Calculated properties

Task: estimate the r2SCAN ΔSCF on r2SCAN+rVV10 geometries result for a surface O atom (bonded to H and Si, and to Zr of the adsorbate; 0.3 Å below the adsorbate-free surface's top heavy atom) beside intact adsorbed ZrCl4 on dried amorphous SiO2, with strained, exposed Si and 1.4 free OH per nm² (coverage 0.69 per nm²) (remark: its lab check passed, but had no case like this; one small patch, and a learned potential made the glass; the surface is metastable, as it has a lower form; at best metastable, as a reacted form is lower).
Answer: BE(O 1s) relative to E_vac of the surface prior to adsorption (single-line experimental calibration) 539.46 eV, O 1s relative binding energy (substrate line set to zero) 1.30 eV, O 1s initial-state shift vs. the substrate line 1.12 eV and final-state term of ΔEB(O 1s) relative to the substrate peak 0.18 eV

Q: What does r2SCAN ΔSCF on r2SCAN+rVV10 geometries give for an O atom (bonded to 2 H, and to Al of the surface; donating an H bond to F) of intact adsorbed H2O on a-Al2O3 (7.2 F/nm²) (coverage = 0.90/nm2) (remark: its lab check passed, but had no case like this; one small patch, and a learned potential made the glass; the surface is metastable, as it has a lower form; a bond of the surface opens)?
A: The BE(O 1s) relative to E_vac of the surface prior to adsorption (single-line experimental calibration) is 541.71 eV, the O 1s relative binding energy (substrate line set to zero) is 3.99 eV, the O 1s initial-state shift vs. the substrate line is 2.17 eV and the final-state term of ΔEB(O 1s) relative to the substrate peak is 1.82 eV.

Task: estimate the PBEsol ΔSCF on r2SCAN+rVV10 geometries result for a surface O atom (bonded to 3 Hf, and to Al of the adsorbate; 1.3 Å below the adsorbate-free surface's top heavy atom) beside intact adsorbed AlMe3 on hydroxyl-covered monoclinic HfO2(-111) with OH densities of 2.3 nm⁻² (terminal) and 2.3 nm⁻² (bridging) (coverage = 0.76/nm2) (remark: its lab check passed, but had no case like this).
Answer: BE(O 1s) relative to E_vac of the surface prior to adsorption (single-line experimental calibration) 535.36 eV and O 1s relative binding energy (substrate line set to zero) 0.02 eV